First-principles data

## cobalt aluminum silicide CoAl6Si2 (space group P31m, No. 157), Al_{Si}× defect, 27-atom cell, from the pure elements
PET-MAD-S 1.6 (machine-learned potential) results
E_form: 0.35 eV